DFT results

| Formula | Symmetry | System | Method | Remark | Substitution energy [eV] |
|---|---|---|---|---|---|
| Cu<sub>2</sub>O<sub>3</sub>Sr | Cmmm, #65 | N dopant on an O site (3-fold site), 1 in every 18 substituted | r2SCAN+rVV10 | - | 3.6 |
| Co<sub>3</sub>Fe<sub>2</sub>Pt<sub>3</sub> | Pmmm, #47 | Al dopant on a Fe site, 1 in every 8 substituted | PBEsol | - | -1.4 |
| A15 Mo<sub>3</sub>Si | Pm-3n, #223 | Zn dopant on a Mo site, 1 in every 24 substituted | r2SCAN | - | 1.9 |
| L21 AlCo<sub>2</sub>Mn | - | Pb dopant on a Mn site, 1 in every 8 substituted | r2SCAN | - | 2.9 |
| AlAs<sub>6</sub>Ga<sub>2</sub>In<sub>3</sub> | P2, #3 | Pb dopant on an In site (site 2 of 2), 1 in every 6 substituted | PBEsol | doubtful | 1.2 |
| S<sub>2</sub>Se<sub>6</sub>TaW<sub>3</sub> | P3m1, #156 | As dopant on a S site (site 2 of 2), 1 in every 6 substituted | LDA | doubtful: it includes the strain energy of another functional's geometry | 2.3 |
| In7As2Sb5 | P1 | Ga substituting for In (site 1 of 7), 1 in 14 | SCAN+rVV10 | doubtful: it includes the strain energy of another functional's geometry | 0.0 |
| PdSe | P4<sub>2</sub>/m, #84 | Ge dopant on a Se site, 1 in every 16 substituted | r2SCAN | - | 1.1 |
| C<sub>2</sub>Ge<sub>7</sub>Si<sub>7</sub> | P1, #1 | N dopant on a C site (next to 4 Si), 1 in every 4 substituted | r2SCAN | - | -1.1 |
| Hf2ZrS4Se2 | P1 | Ti substituting for Zr, 1 in 4 | BEEF-vdW | - | 0.9 |
| Pt<sub>6</sub>TaV | P4/mmm, #123 | Hf dopant on a vanadium site, 1 in every 4 substituted | MACE-MPA-0 (machine-learned potential) | - | -2.3 |
| Mo<sub>2</sub>P<sub>3</sub> | P-6m2, #187 | Te dopant on a P site (6-fold site), 1 in every 21 substituted | r2SCAN+D3(BJ) | - | 3.4 |
| AlGeLa | P6<sub>3</sub>/mmc, #194 | In dopant on an Al site, 1 in every 12 substituted | PET-OMat-S (machine-learned potential) | - | 0.5 |
| Mo<sub>3</sub>NbV | C2/c, #15 | W dopant on a Mo site (next to 7 Mo, 6 Nb and 1 V), 1 in every 18 substituted | PBEsol | - | 0.0 |
| CeNiAs | P-6m2 | Si substituting for As, 1 in 8 | PBEsol | - | 0.8 |
| BaCu<sub>2</sub>Pt<sub>3</sub> | P6/mmm, #191 | La dopant on a Ba site, 1 in every 6 substituted | HSE06 | - | -1.3 |